(CH3)3CNH2* → CH3C(CH2)(CH3)NH2* + H* on Ir(111) already carrying 7.8 × 10¹⁴ CO/cm² (1.03 nm² of surface per periodic cell) was studied in optB88-vdW//rev-vdW-DF2 (remark: the same calculation in rev-vdW-DF2 missed its lab check on clean surfaces' barriers; the layer rearranges into a higher form than its reference, and a lower one may exist), where its activation barrier from the adsorbed reactant equals 1.31 eV, its energy of the transition state relative to the gas-phase reactant equals 0.37 eV and its energy of the transition state less that on the clean surface, both relative to the gas equals 1.24 eV. Within rev-vdW-DF2, the reaction Rh(EtCp)(cod)* → Rh(cyclo[C(CHCH3)CHCHCHCH])(cod)* + H* on Rh(211) (cod: 1,5-cyclooctadiene) (remark: this method missed its lab check; an adsorbate's ring lies on the surface, and has nearly left its metal) is found to have an activation barrier from the adsorbed reactant of 0.51 eV.